DFT results

With r2SCAN, we obtain for Be2SiO4 in Pnnm an energy of formation of -2.9 eV per atom. In experiments on Be2SiO4 (R-3), the formation enthalpy is -2145.6 kJ/mol, or -3.1768 eV/atom (298 K).

Calculations on hexagonal LuCuSi in P63/mmc with PBE yield a density of 8.37 g/cm³, an energy above competing phases of -36 meV/atom, a cohesive energy of 4.72 eV/atom and a states at Fermi level of 0.36 per eV per atom.

Calculations on tetragonal ThMn2Cu2 in I4/mmm with r2SCAN yield a net moment of 0.0 μB per atom.

Calculations on EuSb2TeO8 in C2 with r2SCAN yield a largest atomic moment of 6.58 μB, a magnetisation of 0.00 T, a size of the spin polarisation at Fermi level of 0.0 % and a lead of parallel spins over the best other order of -1 meV per magnetic atom.